Simulation summary

Crystal, Space group, Theory, Bulk modulus [GPa]
MgGeSe₂, P3̄m1, r2SCAN meta-GGA, 64
ordered YMg₁.₅Zn₁.₅, R3m, r2SCAN meta-GGA, 58